Simulation summary

[DFT-HSE06] K2RhF6 (P-3m1): maximum atom-resolved spin moment = 0.631 μ_B
[DFT-PBEsol] TaV2MoO6 (R3) (remark: doubtful): maximum atom-resolved spin moment = 1.421 μ_B